First-principles data

TaNbO₅ (tantalum niobium oxide) (P1, #1) by DFT (r2SCAN) -> mixing enthalpy with respect to Cm Ta₂O₅ and Cm Nb₂O₅ 4.711 meV per atom